Calculated properties

Crystal & Symmetry & Theory & Result \\
\hline
Au2 Pd3 V1 & Cmmm, No. 65 & r2SCAN & field gradient Vzz (V) 2.80 ×10²¹ V/m²; field gradient's asymmetry (V) 0.02; quadrupole coupling size (V) 3.52 MHz; highest NQR line (V) 0.754 MHz \\
KScNpCl6 & C2/c & r2SCAN+U & field gradient Vzz (K) -0.67 ×10²¹ V/m²; field gradient's asymmetry (K) 0.63; quadrupole coupling size (K) 0.978 MHz; highest NQR line (K) 0.520 MHz; field gradient Vzz (Sc) 3.52 ×10²¹ V/m²; field gradient's asymmetry (Sc) 0.05 \\